DFT results

Crystal; Case; Theory; Remark; Bond length r(C–Si) at the defect centre (64-site cell, one-point Brillouin-zone sampling) [Å]
AlAs (aluminum arsenide); Si-C pair (Si_Al–C_As), defect charge 0, point group C3v; HSE06 at r²SCAN's lattice; further local modes may be missing; 1.913